When the (111) surface of L12 TaRh3 in Pm-3m (4.4 Å thick layer) is calculated with r²SCAN+D3(BJ), the work function is 4.9 eV. When the (100) surface of RuIr4 in I4/m (15.1 Å thick layer) is calculated with DFT (r2SCAN), the work function is 5.1 eV.